Calculated properties

[r2SCAN meta-GGA] TiRh5 (space group Cmmm), at 10 GPa: unit-cell edge length a = 3.760 Å, b = 11.36 Å, c = 3.768 Å, crystallographic density Dx = 11.61 g/cc, average nearest-neighbor distance = 2.653 Å, smallest first-neighbour distance of titanium = 2.648 Å